First-principles data

When the reaction MoI2* → MoI* + I* on Mo(110) precovered with 10.7 N per nm² (1.12 nm² cell) is calculated with r²SCAN+rVV10//rev-vdW-DF2 (remark: this method puts whole depositions too far uphill; the surface itself rearranges; the layer rearranges into a lower form than its reference; the layer has a lower arrangement that the search missed), the reaction energy for separately adsorbed reactants and products is -0.07 eV.
When the HF-assisted hydrolysis of the Si–F bond in Si(OH)$_{3}$-F in aqueous solution (3 extra explicit H2O, [etchant] = 1 M, associative alternative to the lowest pathway found) is calculated with DLPNO-CCSD(T)/CBS//B3LYP-D4 plus ωB97M-V/SMD solvation (remark: this method missed its lab check), the free energy of activation ΔG$_{act}$ (25 °C, max. rise from reactants or any prior minimum) is 94.8 kJ mol⁻¹.